Computed values

LAK on r²SCAN geometries predicts that a Zn atom (neighbours O at 1.88, 1.89 and 1.94 Å; nearest metal Zn at 2.84 Å; 2.19 Å from the defect) at an O vacancy (charge +2; the missing O was bonded to 2 In and 2 Zn; nearest metals Zn at 2.2 Å, In at 2.4 Å, In at 2.4 Å, Ga at 3.0 Å and Zn at 3.5 Å) in amorphous InGaZnO4 (remark: such values missed their lab check; a learned potential made the glass; includes a lasting rearrangement of the glass) has a ⁶⁷Zn quadrupole coupling constant (C_Q) of 51.8 MHz and an EFG tensor asymmetry of 0.06.